{"formula": "Ru self-diffusion along the (11-21)[1-100] symmetric tilt grain boundary in hcp Ru", "xc": "RPBE", "remark": "the same calculation in r2SCAN missed its lab check", "V_Ru migration barrier along [11̄00] [eV]": 1.05, "V_Ru migration barrier along [112̄6̄] [eV]": 1.15, "Ru self-interstitial migration energy along [11̄00] [eV]": 0.40, "Ru self-interstitial migration energy along [112̄6̄] [eV]": 0.40}